{"compound": "NbV3O4(PO4)4", "space_group": "I4", "system": "temperature: 300", "method": "HSE06", "mean lattice thermal conductivity with one isotope of each element at 300 K by the Boltzmann equation in HSE06 [W/(m K)]": 3.00, "share of the heat-carrying phonons' scattering that is by four-phonon collisions at 300 K by the Boltzmann equation in HSE06 [%]": 20.1, "free path beyond which half of the heat is carried at 300 K by the Boltzmann equation in HSE06 [nm]": 9.1}
{"compound": "PdPtAl4", "space_group": "P4/mmm", "method": "r²SCAN", "density [g/cm³]": 6.61, "energy above competing phases [meV/atom]": 25, "cohesive energy [eV/atom]": 4.82, "states at Fermi level [per eV per atom]": 0.37}
{"compound": "InGaTe2", "space_group": "Pm", "method": "HSE06+D3", "formation energy [eV per atom]": -0.37}
{"compound": "CaRuIr", "space_group": "Imma", "system": "(001) face", "method": "r²SCAN", "surface energy [J/m²]": 1.70}
{"compound": "CsCu3O2", "space_group": "P-3m1", "system": "(0001) face", "method": "r2SCAN+U", "surface energy [J/m²]": 0.29}
{"compound": "Ra3AlN3", "space_group": "P6_3/m", "system": "temperature: 300", "method": "r²SCAN", "remark": "without scattering by electrons", "lattice thermal conductivity in its best direction at 300 K by the Boltzmann equation in r2SCAN [W/(m K)]": 3.40, "mean lattice thermal conductivity with one isotope of each element at 300 K by the Boltzmann equation in r2SCAN [W/(m K)]": 2.12, "lattice thermal conductivity along a at 300 K by the Boltzmann equation in r2SCAN [W/(m K)]": 1.47, "lattice thermal conductivity along b at 300 K by the Boltzmann equation in r2SCAN [W/(m K)]": 1.47, "lattice thermal conductivity along c at 300 K by the Boltzmann equation in r2SCAN [W/(m K)]": 3.40}
{"compound": "Sc2ZnGa8", "space_group": "P4/mmm", "method": "r²SCAN", "density [g/cm³]": 6.21, "cohesive energy [eV/atom]": 3.24, "states at Fermi level [per eV per atom]": 0.356}
{"compound": "YAsO3", "space_group": "Pna21", "method": "r2SCAN+rVV10", "density [g/cm³]": 5.17, "cohesive energy [eV/atom]": 5.76}
{"compound": "Th2Ni2InBi", "space_group": "I-42d", "method": "r²SCAN", "volume [Å³ per atom]": 24.1}
{"compound": "CoGe", "space_group": "P-62m", "method": "PBEsol", "density [g/cm³]": 8.15, "energy above competing phases [meV/atom]": -47, "states at Fermi level [per eV per atom]": 0.29, "experiment": "CoGe (Ni3Sn4 type, C2/m): density = 8.24 g/cm³ (pycnometric)"}
{"compound": "Ti3BeB5", "space_group": "Cmcm", "method": "r²SCAN", "remark": "the magnetic order is undecided", "net magnetic moment [μB per atom]": 0.06}
{"compound": "Ag2NbMo2Te6", "space_group": "C2/m", "method": "r2SCAN+rVV10", "shear modulus [GPa]": 21, "Young's modulus [GPa]": 55}
{"compound": "cuprite red copper oxide", "method": "r2SCAN+rVV10", "net magnetic moment [μB per atom]": 0.00}
{"compound": "Fe2GaAl2Te2", "space_group": "P-3m1", "system": "double counting: fixed, bands: r2scan, kelvin: 600, wavelength: 5000", "method": "r2SCAN+DMFT at 600 K with no U on the anions and a fixed double counting", "paramagnet's gap in DMFT's optics [eV]": 0.0, "reflectance at 5000 nm by DMFT [%]": 67, "absorption coefficient at 5000 nm by DMFT [per μm]": 15.4, "weight of the conductivity under 0.5 eV by DMFT, as a share of the bands' [%]": 54, "solar absorptance of a flat surface by DMFT [%]": 67, "daylight transmittance of a metal's 10 nm film by DMFT [%]": 54}
{"compound": "AcAlO3", "space_group": "Pm-3m", "method": "r²SCAN", "density [g/cm³]": 8.70, "energy above competing phases [meV/atom]": -112, "cohesive energy [eV/atom]": 6.72}
{"compound": "LiBiTe2", "space_group": "I4_1/amd", "system": "(101) face", "method": "r2SCAN+rVV10", "surface energy [J/m²]": 0.32}
{"compound": "CsInSb4", "space_group": "C2/c", "method": "r2SCAN+rVV10", "net magnetic moment [μB per atom]": 0.00}
{"compound": "SrB3C3", "space_group": "Pm-3n", "method": "r²SCAN", "bulk modulus [GPa]": 231}
{"compound": "LiCaCuSiS4", "space_group": "I-4", "method": "r²SCAN", "remark": "without LO-TO splitting", "highest zone-center phonon frequency [cm⁻¹]": 526}
{"compound": "TaON (tantalum oxide nitride)", "space_group": "Pbca", "method": "r²SCAN", "formation energy [eV per atom]": -2.10}
{"compound": "LuSbTe3", "space_group": "R-3m", "method": "r2SCAN+rVV10", "volume [Å³ per atom]": 33.0}
{"compound": "TiNb3O6", "space_group": "P6_322", "method": "r²SCAN", "density [g/cm³]": 6.08, "energy above competing phases [meV/atom]": 65, "cohesive energy [eV/atom]": 6.81}
{"compound": "NbMoO4", "space_group": "P2/c", "method": "r2SCAN+DMFT at 600 K with no U on the anions, paramagnetic, at long wavelengths", "long-wave refractive index by DMFT": 2.67}
{"compound": "HfPt3Cu2Be12", "space_group": "Imm2", "method": "PBEsol", "density [g/cm³]": 9.34, "energy above competing phases [meV/atom]": 26, "states at Fermi level [per eV per atom]": 0.05}